According to PBEsol, Fe on Si's site in β-Si3N4 [P63/m] (charge -2, 4 unpaired electrons) (remark: its small supercell probably lowers the symmetry) has a distance from Fe to N (the 3 nearest N) of 1.92 Å and a distance from Fe to N (the 4th nearest N) of 1.95 Å.